Computed values

| crystal | case | functional | remark | enthalpy relative to the separated reactants at 298 K [kJ/mol] |
|---|---|---|---|---|
| encounter complex for gas-phase formation of Sc(N(CH₃)₂)Br₂ and SiH₃Br from ScBr₃ and SiH₃N(CH₃)₂ by ligand exchange | singlet state | ωB97M-V//ωB97X-D3(BJ) | not checked against measurements | -156.5 |